First-principles data

orthorhombic YCu$_4$Ge$_2$ (Cmmm) by r2SCAN -> states at the Fermi level 0.27 per eV per atom
CoRh2Pt6 (Fmmm) by r2SCAN -> states at the Fermi level 0.96 per eV per atom
YZn10Al2 (Fmmm) by r2SCAN -> states at the Fermi level 0.22 per eV per atom
hexagonal La$_6$PdSb$_2$ (P-62m) by r2SCAN+rVV10 -> states at the Fermi level 0.76 per eV per atom
orthorhombic RhZnGa$_2$ (Cmcm) by r2SCAN -> states at the Fermi level 0.42 per eV per atom
triclinic Ba$_2$InSn$_8$ (P-1) by r2SCAN -> states at the Fermi level 0.34 per eV per atom
tetragonal Sr$_2$MgIr$_4$Sn$_3$ (P-4m2) by r2SCAN -> states at the Fermi level 0.38 per eV per atom
orthorhombic Mo$_2$CoNi (Pmmm) by r2SCAN -> states at the Fermi level 0.71 per eV per atom